Formula  System  Functional  Remark  Result
single Fe adatom at a type-A step edge (square microfacet) of Ag(111)  -  transition-state theory on PBEsol with r²SCAN+rVV10's prefactor  the same calculation in r2SCAN+rVV10 missed its lab check on barriers  intralayer hop rate per path on the terrace, 25 °C 7.7e+10 s⁻¹
m-zirconia  N at an interstitial site (N_i), net spin 0 μB at charge +5 and 1 μB at charge +4, in a metastable form at charge +5  HSE06  a lower electronic state was found; one charge is never the lowest (negative U); an unsure charge correction; such values missed their lab check  luminescence band width at 0 K for capture of an electron by the defect with charge +5 0.56 eV
interfacial W in the Ru(0001)/β-Si3N4(0001) coincidence-lattice supercell  one solute atom per 1.58 nm², matched at 25:3 surface cells, rotated by 30°, Si3N4 strained by 2.6% and 2.6%  PBEsol  the same calculation in r2SCAN missed its lab check; an idealized interface, with no sites tried inside the Si3N4; the fracture surfaces are metastable; includes a transfer of charge that parted faces wouldn't have  change in Griffith work of interfacial separation per solute atom (Rice-Wang, negative if embrittling), solute on the Si3N4 fracture surface 2.63 eV
amorphous In-Zn oxide (In:Zn = 1:3)  O atom (neighbours Zn at 1.91 Å (which has 4 O), Zn at 1.93 Å (4 O), Zn at 1.93 Å (4 O), Zn at 2.46 Å (5 O); 3.02 Å from the defect) at interstitial H (charge -1; as H on metal; nearest metals Zn at 1.6 Å, Zn at 1.7 Å, Zn at 2.8 Å, Zn at 3.1 Å and Zn at 3.2 Å)  HSE06 ΔSCF on r²SCAN geometries  not checked against measurements; a learned potential made the glass; usually not the lowest form at this charge; includes a lasting rearrangement of the glass; without the cell's charged background, about 0.2 eV higher per unit of positive charge  O 1s chemical shift in binding energy, referenced to the average of all O sites in the defect-free film -0.29 eV